Computed values

[DFT (r2SCAN)] tetragonal La2 N1 P1 Ru1 (space group #129): DOS(EF) = 0.60 per eV per atom
[DFT (r2SCAN)] hexagonal As2 Pt1 Y2 (space group #186): mean atomic volume = 22.2 Å³/atom
[DFT (r2SCAN)] cubic As1 Pd7 (space group #225): ratio of absorption cross-section to particle volume for a small sphere suspended in water at wavelengths of 400 to 700 nm = 14 μm²/μm³, ratio of absorption cross-section to particle volume for a small sphere suspended in water at wavelengths of 700 to 1350 nm = 3.2 μm²/μm³
[DFT (r2SCAN)] tetragonal Ca1 In1 Rh2 (space group #123): reflectance at a wavelength of 450 nm = 47 %, reflectance at a wavelength of 550 nm = 53 %, reflectance at a wavelength of 633 nm = 58 %, reflectance at a wavelength of 650 nm = 59 %